{"compound": "triclinic RuP4", "system": "Co at the Ru position (site 1 of 2), 1 in 6", "method": "GGA-PBE", "calculated max. energy gap near EF [eV]": 0.313, "calculated highest occupied to lowest unoccupied eigenvalue gap [eV]": 0.207, "expt.": "undoped RuP4 (h, triclinic, P-1): band gap 0.64 eV (powder, 400 to 550 K, thermal gap, twice the resistivity activation energy, resistivity vs temperature)"}
{"compound": "CdZnMg4O6", "space_group": "No. 6", "method": "GGA-PBEsol", "me* [m₀]": 0.28}